First-principles data

Compound; Space group; System; Theory; Remark; Result
zinc-blende SiGe; F-43m; Ta on Si's site, an ordered alloy, in its lowest form at each charge; DD-r2SCAN; not checked against measurements; "lowest principal value of the force dipole tensor at defect charge q = 0 (positive when it dilates the crystal) 4.1 eV; intermediate eigenvalue of the elastic dipole tensor in charge state 0 (positive for lattice expansion) 6.0 eV; largest principal value of the elastic dipole tensor in charge state 0 (positive for lattice expansion) 7.6 eV"
CF4* on Co(0001); -; -; rev-vdW-DF2; -; r_max(F–C), adsorbate-internal bonds 1.34 Å
amorphous InGaZnO4 quenched at 3 K/ps; -; "O atom (neighbours Zn at 1.85 Å (which has 4 O), Ga at 1.91 Å (5 O), In at 2.21 Å (6 O); 2.18 Å from the defect) at an O vacancy holding one H (charge +1; as H on metal; the missing O was bonded to 1 In, 1 Ga and 2 Zn; nearest metals Ga at 1.9 Å, Zn at 2.1 Å, Zn at 2.5 Å, In at 2.6 Å and Ga at 3.5 Å)"; r2SCAN ΔSCF; "not checked against measurements; a learned potential made the glass; without the cell's charged background, about 0.2 eV higher per unit of positive charge"; oxygen 1s core-level binding energy minus its mean value in the film without defects -0.64 eV
interstitially incorporated Cu in amorphous Ta3N5; -; defect charge +1, ensemble average over cells; RPA on r2SCAN's orbitals; "not checked against measurements; a learned potential made the glass; a lower path may be missing; from 1 of 2 cells"; change in the 10 Å migration barrier from the lowest site, relative to r2SCAN 0.01 eV
(0001) slab in vacuum with 2 cation layers cleaved from bulk wurtzite ZnO (space group P6_3mc); -; 2 by 2 cell, the positive face taking up 2 F⁻ and the negative face the same number of H⁺ for every 36 Å²; LDA on r2SCAN+rVV10 geometries; not checked against measurements; "specific surface energy (mean of both faces, relative to the crystal and free HF at 0 K) 0.34 J/m²; relative energy (bulk P63mc wurtzite plus free HF at 0 K set to zero) 191.5 meV per cation"
N occupying the oxygen site in amorphous 3:1:1 In-Ga-Zn oxide; -; first shell of the O site before the defect is introduced: Ga at 1.83 Å, In at 2.07 and 2.20 Å; HISS; "a learned potential made the glass; not checked against measurements, and a related check on crystals missed; one site in one model"; "O vacancy filling energy relative to ½N2 (q = 0 empty, q = -1 filled, EF at the CBM, negative if exothermic) 1.27 eV; O vacancy filling energy relative to ½N2 (q = +2 empty, q = -1 filled, EF at the CBM, negative if exothermic) 0.31 eV"
amorphous In-Ga-Zn oxide (In:Ga:Zn = 3:1:2); -; "Zn atom (bonded to 4 O; 2.51 Å from the defect) at an O vacancy (charge +2; the missing O was bonded to 1 In and 3 Zn; nearest metals Zn at 2.2 Å, In at 2.3 Å, Zn at 2.5 Å, Zn at 2.5 Å and Zn at 3.4 Å)"; r²SCAN; "such values missed their lab check; a learned potential made the glass"; "C_Q(⁶⁷Zn) 35.4 MHz; asymmetry parameter η of the electric field gradient tensor 0.44"
pair of neutral Rh and Ir atoms in vacuum; -; collision: head-on, energy: CM frame, electronic state: lowest found; scalar-relativistic PBE0; "not checked against measurements; lacks spin-orbit coupling, which matters here"; "r_min at 1 eV 1.787 Å; r_min at 3 eV 1.721 Å; r_min at 10 eV 1.589 Å; r_min at 30 eV 1.408 Å; r_min at 100 eV 1.176 Å"
OH-terminated amorphous SiO2 (4.1 OH nm⁻²); -; "reaction O-[C6H15Si]* + HfCp(NMe2)3 → O-Hf(C5H5)(NMe2)2* + [C6H15Si]NMe2 (HfCp(NMe2)3 = (cyclopentadienyl)tris(dimethylamido)hafnium) at a full inhibitor layer of butyl(dimethylamino)dimethylsilane (bound by SiMe2(nBu)(NMe2) + H* → SiC6H15* + C2H7N; 2.1 per nm²), less one molecule per cell,, lateral cell area 1.45 nm², under 10 Pa of gas"; transition-state theory on r2SCAN+rVV10; "not checked against measurements; from a constrained structure, not a true saddle; one patch of a glass that a learned potential made; the separated products may be too high; the slab has a lower form; with estimated vibrations"; "log10 of the net rate per site in s⁻¹ at 150 °C, for this reaction in the absence of competing ones -14.1; log10 of the net rate per site in s⁻¹ at 250 °C, for this reaction in the absence of competing ones -12.1; log10 of the net rate per site in s⁻¹ at 350 °C, for this reaction in the absence of competing ones -10.7"
aqueous [TaOF(OH)4]²⁻; -; octahedral, singlet; ωB97M-V/SMD//B3LYP-D4 with no outer waters; -; "HOMO level -9.704 eV; orbital energy of the possibly diffuse LUMO 0.931 eV; implicit-solvent free energy of solvation -923.0 kJ/mol; electric dipole moment with respect to the center of mass 7.58 D"
(10-10) 180° domain wall in R3c LiTaO3; -; X-wall, -1% biaxial strain in the basal plane; r²SCAN; -; DW width 2ξ from tanh fit 2.1 Å
O-vacancy defect in a-In-Ga-Zn-O of metal composition In:Ga:Zn = 1:4:1 (atomic); -; averaged over samples; HSE06 + transition-state theory with r2SCAN prefactors; "a learned potential made the glass; not checked against measurements"; "log10(D [cm²/s]) (q = +2, T = 100 °C) -21.7; log10(D [cm²/s]) (q = +2, T = 200 °C) -17.5; log10(D [cm²/s]) (q = +2, T = 300 °C) -14.7; log10(D [cm²/s]) (q = +2, T = 400 °C) -12.8"
polar orthorhombic (Pca21) Hf0.5Zr0.5O2 with Lu on 12.5% of the cation sites and compensating vacancies on 3.12% of the O sites; -; stress-free, one quasi-random Hf14Zr14Lu4O62 cell, single domain, axis 1 the long one and 3 along the polarization as counted from fluorite; GGA-PBEsol; "not checked against measurements; functionals disagree widely"; piezoelectric tensor component e33 -0.55 C m⁻²
O(ad) layer on Sc/Si-terminated ScSi(010) (cell edges c < a < b); -; A = 1.16 nm²; optB88-vdW//rev-vdW-DF2; "not checked against measurements; the surface itself rearranges; the program warned about an electronic state"; average formation energy per adsorbate with respect to O2 gas, 14.6 adsorbates/nm² -4.41 eV
unsupported (101) nanosheet comprising 6 cationic layers of t-Hf0.5Zr0.5O2 (P42/nmc); -; indexed on a 3.6 × 3.6 × 5.2 Å cell, Hf and Zr in alternate planes, bare, doped with 2 Y for Hf and 1 O vacancy per 45 Å² cell, dopants in the outermost cation layer; r2SCAN+rVV10; "not checked against measurements; the doped film is only metastable"; "ECN_av(Y) 6.5; average length of the bonds formed by yttrium 2.340 Å; mean Bader charge qB of yttrium 2.26 e; smallest yttrium–yttrium spacing 3.52 Å; separation of the closest Y–V_O pair 4.05 Å; avg. bond-vector change (far from dopants) 0.02 Å"
oxygen vacancy near the Al2O3/Al0.25Ga0.75N(0001) interface; -; interface 2 between Al0.25Ga0.75N (N face, (000-1)) and amorphous Al2O3, 1.1 Å into the Al2O3, 3 Al nearest neighbours; HISS; "one site in one model; a metastable level in HSE06; the defect moves or rebonds away from this site; the same calculation in HSE06 missed its lab check"; thermodynamic charge-state transition energy (+1/0) from the valence band top of Al0.25Ga0.75N 1.94 eV